{"formula": "SrPtZn11", "sg": "#12", "xc": "r²SCAN", "reflectance at 450 nm [%]": 65, "reflectance at 550 nm [%]": 67, "reflectance at 633 nm [%]": 70, "reflectance at 650 nm [%]": 70}
{"formula": "K2AgU2Se6", "sg": "#12", "xc": "r²SCAN+rVV10", "CBM effective mass [m₀]": 2.80}